K$_{3}$Na$_{2}$I$_{3}$Br$_{2}$ [I4/mmm, no. 139] by r2SCAN+rVV10 -> basal-plane hole effective mass 2.2 m0
Rh$_{3}$In$_{2}$Se$_{2}$ [R$\bar{3}$m, no. 166] by r²SCAN -> average Bader volume of Rh 17.5 Å^3, average Bader volume of In 18.0 Å^3, average Bader volume of Se 21.4 Å^3